Calculated properties

With ωB97M-V//ωB97X-D3(BJ), we obtain for the OH⁺ + HOBB(OH)2 + 2e⁻ fragmentation channel of gas-phase B2(OH)4 under electron impact (parent molecule: tetrahydroxydiboron) (remark: not checked against measurements) a thermochemical threshold energy at 0 K of 19.31 eV.

With PBEsol, we obtain for a Ni monovacancy (V_{Ni}) in beta-NiAl (remark: not checked against measurements) an isotropic principal value of the elastic dipole (positive if it expands the crystal) of -3.3 eV.